## amorphous HfO2 with 6.7 OH per nm², surface Hf atom (bonded to 6 O, and to F of the adsorbate; 3.1 Å below the adsorbate-free surface's top heavy atom) beside reacted CF2 (turned into CHF2 (with H from the slab, on Hf and O)), coverage 0.84 per nm²
r2SCAN on r2SCAN+rVV10 geometries results
remark: one small patch, and a learned potential made the glass; other products may be lower
ground-state QTAIM charge of Hf: 2.67 e
QTAIM charge of Hf in the presence of the core hole, including the hole's charge: 2.81 e